{"compound": "YNi4In", "space_group": "F-43m, No. 216", "system": "species: O2", "method": "r2SCAN", "exothermicity of the O2 uptake reaction [eV per molecule]": 10.66, "first-step gravimetric O2 capacity [%]": 2.2}